First-principles data

| formula | space group | case | theory | result |
|---|---|---|---|---|
| Lu3Ru2Hg | No. 123 | Mössbauer signal from 99Ru nuclei | r2SCAN | isomer shift against Ru metal (Ru) -0.16 mm/s; quadrupole coupling (Ru) 0.26 mm/s; field gradient Vzz (Ru) 3.33 ×10²¹ V/m²; field gradient's asymmetry (Ru) 0.00 |
| Ru2AuGa3 | No. 123 | Mössbauer signal from 99Ru nuclei | r2SCAN | isomer shift against Ru metal (Ru) -0.66 mm/s; quadrupole coupling (Ru) 0.04 mm/s; field gradient Vzz (Ru) 0.58 ×10²¹ V/m²; field gradient's asymmetry (Ru) 0.00 |
| YRuP | Pnma | 99Ru Mössbauer spectrum | r2SCAN | isomer shift against Ru metal (Ru) -0.47 mm/s; quadrupole coupling (Ru) 0.54 mm/s; field gradient Vzz (Ru) 6.97 ×10²¹ V/m²; field gradient's asymmetry (Ru) 0.15 |
| Y4RuIn | No. 216 | Mössbauer signal from 99Ru nuclei | r2SCAN | isomer shift against Ru metal (Ru) 0.20 mm/s; quadrupole coupling (Ru) 0.52 mm/s; field gradient Vzz (Ru) 6.74 ×10²¹ V/m²; field gradient's asymmetry (Ru) 0.00 |
| BaCoRuGe2 | I-4m2 | 99Ru Mössbauer spectrum | r2SCAN | isomer shift against Ru metal (Ru) -0.38 mm/s; quadrupole coupling (Ru) 0.24 mm/s; field gradient Vzz (Ru) 3.07 ×10²¹ V/m²; field gradient's asymmetry (Ru) 0.09 |
| Ti2CrRu | No. 123 | Mössbauer signal from 99Ru nuclei | r2SCAN | isomer shift against Ru metal (Ru) 0.06 mm/s; quadrupole coupling (Ru) -0.20 mm/s; field gradient Vzz (Ru) -2.61 ×10²¹ V/m²; field gradient's asymmetry (Ru) 0.00 |
| LiCa3RuO6 | No. 167 | Mössbauer signal from 99Ru nuclei | r2SCAN | isomer shift against Ru metal (Ru) 0.12 mm/s; quadrupole coupling (Ru) -0.03 mm/s; field gradient Vzz (Ru) -0.34 ×10²¹ V/m²; field gradient's asymmetry (Ru) 0.00 |
| Ru2Ir3Zn | No. 123 | Mössbauer signal from 99Ru nuclei | r2SCAN | isomer shift against Ru metal (Ru) -0.10 mm/s; quadrupole coupling (Ru) -0.23 mm/s; field gradient Vzz (Ru) -2.93 ×10²¹ V/m²; field gradient's asymmetry (Ru) 0.00 |
| La6Mg23Ru | Fm-3m | 99Ru Mössbauer spectrum | r2SCAN | isomer shift against Ru metal (Ru) 0.53 mm/s; quadrupole coupling (Ru) 0.00 mm/s |
| ordered RuBr0.5Cl2.5 | No. 59 | Mössbauer signal from 99Ru nuclei | r²SCAN+rVV10 | isomer shift against Ru metal (Ru) -0.64 mm/s; quadrupole coupling (Ru) 0.79 mm/s; field gradient Vzz (Ru) 10.2 ×10²¹ V/m²; field gradient's asymmetry (Ru) 0.05 |
| SrRuGe3 | No. 107 | Mössbauer signal from 99Ru nuclei | r2SCAN | isomer shift against Ru metal (Ru) -0.30 mm/s; quadrupole coupling (Ru) 0.26 mm/s; field gradient Vzz (Ru) 3.31 ×10²¹ V/m²; field gradient's asymmetry (Ru) 0.00 |
| Y8RuCu2 | No. 12 | Mössbauer signal from 99Ru nuclei | r2SCAN | isomer shift against Ru metal (Ru) 0.07 mm/s; quadrupole coupling (Ru) 0.38 mm/s; field gradient Vzz (Ru) 4.96 ×10²¹ V/m²; field gradient's asymmetry (Ru) 0.84 |